Within r²SCAN, the (111) surface of LiPd2Si (Fm-3m) is found to have a γ_surf of 1.11 J/m2.
Within r²SCAN, Nb3Cu2Tl2 (P4/mmm) is found to have a ρ of 10.04 g/cc, a ΔE vs. competing phases of 131 meV atom⁻¹, a cohesive energy per atom of 4.34 eV atom⁻¹ and a density of states at the Fermi level of 0.58 per eV per atom.
InGa₅(OH)₆F₁₂ (P3̄) was studied in r²SCAN, where its ΔEf equals -2.19 eV atom⁻¹.
carbon dioxide (R3̄c) was studied in r2SCAN+rVV10, where its ρ equals 1.81 g/cc, its ΔE vs. competing phases equals 10 meV atom⁻¹ and its cohesive energy per atom equals 5.84 eV atom⁻¹. In experiments on CO2 (solid, Pa-3), the density is 1.607 g/cm³ (163 K).
thortveitite-type calcium pyroarsenate (C2/m) was studied in r²SCAN, where its total magnetic moment per atom equals 0.00 μ_B/atom.
The (101) surface of SrZn2Si2 (I4/mmm) was studied in r²SCAN, where its γ_surf equals 0.93 J/m2.
The (100) surface of PbZrO3 (P21/c) was studied in r²SCAN, where its ionization potential equals 4.97 eV.
Within r²SCAN, half-Heusler YAuSn (F4̄3m) is found to have a ΔEf of -0.96 eV atom⁻¹.